[r²SCAN] tetragonal La2EuS4 in I-42d, at 300 K: median phonon mean free path for heat conduction = 35 nm, median group velocity of heat-carrying phonons = 2.3 km/s, median lifetime of heat-carrying phonons = 14 ps
[r2SCAN+rVV10] tetragonal AgIn3As2S2 in P-4m2, at 600 K: median phonon mean free path for heat conduction = 4.0 nm, median group velocity of heat-carrying phonons = 1.5 km/s, median lifetime of heat-carrying phonons = 2.8 ps
[r²SCAN] rhombohedral InAlF6 in R-3, at 300 K: median phonon mean free path for heat conduction = 30 nm, median group velocity of heat-carrying phonons = 3.2 km/s, median lifetime of heat-carrying phonons = 9.0 ps
[r²SCAN] CdBeS2 in Pna21, at 600 K: median phonon mean free path for heat conduction = 94 nm, median group velocity of heat-carrying phonons = 2.6 km/s, median lifetime of heat-carrying phonons = 26 ps